DFT results

| Crystal | Symmetry | Case | Theory | Theoretical band gap [eV] |
|---|---|---|---|---|
| In2As2TeSSe4 | P3m1, No. 156 | 2 + 2 superlattice | M08-HX | 2.48 |